Task: estimate the LDA result for trigonal MoW2SiC4(11-20) surface (P3m1) (film 4.7 angstroms in thickness).
Answer: VBM depth below vacuum 4.9 eV

Task: estimate the PBEsol result for the (110) surface of Tl2GeF6 (Fm-3m) (9.0 Å film).
Answer: VBM depth below vacuum 7.9 eV

Q: What does r2SCAN+SOC give for monoclinic scandium vanadium oxide Sc2V2O7(010) surface (C2/m) (film 4.4 angstroms in thickness)?
A: The VBM depth below vacuum is 2.8 eV.

Task: estimate the LDA result for rhombohedral AlGa4N2As3(11-20) surface (R3m) (film 7.3 angstroms in thickness).
Answer: VBM depth below vacuum 5.3 eV